Computed values

At the HSE06 on r2SCAN geometries level, a Ga atom (bonded to 4 O; to 5 O without the defect; 2.21 Å from the defect) at an O vacancy (charge +2; the missing O was bonded to 1 In and 2 Ga; nearest metals Ga at 1.9 Å, Ga at 2.2 Å, In at 2.3 Å, Zn at 2.8 Å and Zn at 2.9 Å) in amorphous InGaZnO4 (a-InGaZnO4) (remark: such values missed their lab check; a learned potential made the glass) shows a nuclear quadrupole coupling constant C_Q of ⁷¹Ga of 21.1 MHz.